Simulation summary

- bare Mo(110) slab, surface Mo atom (bonded to H and 10 Mo, and to O of the adsorbate; 0.1 Å above the adsorbate-free surface's top heavy atom) beside reacted H2O (split into OH (on Mo) and H (on Mo)), θ = 0.89 nm⁻²: RPBE ΔSCF on r2SCAN+rVV10 geometries (remark: other products may be lower) molybdenum 3d5/2 electron binding energy below the Fermi level after calibration against a single experimental peak 227.89 eV, E_B(Mo 3d5/2) − E_B(substrate Mo 3d5/2) -0.01 eV
- monoclinic HfO₂ (P2₁/c), oxygen self-interstitial (Oᵢ), lowest-energy structure taken separately for each charge: HSE06 (remark: the supercell may bias an open shell's anisotropy; not checked against measurements) thermodynamic transition level ε(+1/0) relative to the valence band maximum at a hydrostatic volumetric strain of -1.5% 0.867 eV, thermodynamic transition level ε(+1/0) relative to the valence band maximum at a hydrostatic volumetric strain of +1.5% 1.009 eV, ε(+1/0) − E_VBM at -2% biaxial (001) strain 0.981 eV, ε(+1/0) − E_VBM at +2% biaxial (001) strain 0.918 eV, defect level E(+1/0) − E_v, uniaxially stressed along [100] to -1% strain 0.921 eV, defect level E(+1/0) − E_v, uniaxially stressed along [100] to +1% strain 0.954 eV
- interstitial H in amorphous In-Ga-Zn oxide (In:Ga:Zn = 3:1:2), 168-atom sample no. 6: DD-PBE0 + transition-state theory with r2SCAN prefactors (remark: a learned potential made the glass; the activation energy is too high, to judge by measurements; the highest saddle's energy is only estimated; corrected for the glass's own relaxation) log10 diffusion coefficient (cm²/s) of the defect with charge +1 at T = 100 °C -16.4, log10 diffusion coefficient (cm²/s) of the defect with charge +1 at T = 200 °C -13.4, log10 diffusion coefficient (cm²/s) of the defect with charge +1 at T = 300 °C -11.4, log10 diffusion coefficient (cm²/s) of the defect with charge +1 at T = 400 °C -10.1
- a-InGaZnO₄ (low density, 4.75 g/cc), O atom (neighbours Ga at 1.84 Å (which has 4 O), Zn at 1.98 Å (4 O), In at 2.11 Å (5 O); 3.14 Å from the defect) at an O vacancy (charge +2; the missing O was bonded to 2 In and 1 Ga; nearest metals In at 2.2 Å, Ga at 2.3 Å, Zn at 2.8 Å and In at 3.3 Å), spectrum broadened by 1 eV, photon energies calibrated using the experimental ZnO peak: r2SCAN with a full core hole (remark: not checked against measurements; a learned potential made the glass; includes a lasting rearrangement of the glass) σ_peak (O K-edge absorption, 1st of 3 peaks) 0.96 Mb, maximum cross-section σ_max of O K-edge absorption peak 2 of 3 0.99 Mb, photoabsorption cross-section σ at the 3rd of 3 O K-edge peaks 0.70 Mb
- InAs (F-43m) with S on 3.12% of the As sites (5.6×10²⁰ cm⁻³), periodic array of neutral dopants, at the undoped r2SCAN+rVV10 lattice, no spin-orbit coupling: HSE06 on r2SCAN geometries (remark: this method missed its lab check) absorption-edge blueshift of the pristine host in the rigid-band approximation (RBA) at equivalent electron doping 1.467 eV, optical effective mass m*_opt from rigidly filling the undoped host's conduction band with as many electrons 0.230 m_0, unscreened plasma energy E_p for an equal density of conduction electrons in the frozen band structure of the undoped crystal 1.83 eV
- amorphous In-Ga-O with In:Ga = 3:1, hydroxyl's O at interstitial H (charge -1; with two electrons trapped on metals): r2SCAN ΔSCF (remark: a learned potential made the glass; most sites may ionize in a larger cell; some sites aren't minima in HSE06; some sites include a lasting rearrangement of the glass; most sites are probably less stable than at charge +1) O 1s XPS BE shift variability between sites (1 SD, n = 15) 0.45 eV
- H₂O on GaN(101̄0) with OH on all top Ga sites and H on all top N sites, one per site, intact molecule, surface coverage 1.01 nm^-2: r2SCAN+rVV10 (remark: not checked against measurements) binding energy to the surface (negative if bound) -0.68 eV
- cubic CeO₂, arsenic-for-cerium substitution (AsCe): DD-RSH-CAM (remark: this charge state isn't settled) shortest As–O bond length, q = +1 1.71 Å, As off-site displacement, q = +1 0.00 Å, shortest As–O bond length, q = 0 1.71 Å, As off-site displacement, q = 0 0.01 Å, shortest As–O bond length, q = -1 1.95 Å, As off-site displacement, q = -1 0.61 Å
- transfer of one hydrogen atom from adsorbed CH₂CH to the Mo/N-terminated β-Mo₂N(001) surface to leave adsorbed CH₂C: optB88-vdW//rev-vdW-DF2 (remark: not checked against measurements) ΔE of reaction with adsorbates at infinite separation -0.52 eV
- bixbyite In2O3 (Ia-3), Hf on In's site, C2-symmetric In site, charge +1, no free-carrier scattering, 1e20 defects/cm³: PBEsol (partly with r2SCAN force constants) + T-matrix and Boltzmann transport (remark: the same calculation in r2SCAN missed its lab check on dopants that give free carriers; the defect's scattering is probably a little low) suppression of the phonon thermal conductivity at 300 K 4.6 %, increase in inverse thermal conductivity at 300 K 3.8 m K/kW
- gaseous RhCp(C2Me2), name: (2-butyne)(cyclopentadienyl)rhodium: ωB97X-D3(BJ) shortest Rh–C bond length (central atom to ligand) 1.926 Å, maximum Rh–C distance (central atom to ligand) 2.243 Å, C2Me2-Rh-Cp angle 180 degrees
- gaseous NbH2⁻, quintet, anion of: niobium dihydride: PBE0-D3(BJ)//ωB97X-D3(BJ) (remark: the triplet is spin-contaminated, so the true gap may differ much) electronic energy of the S = 1 state relative to the S = 2 state 0.46 eV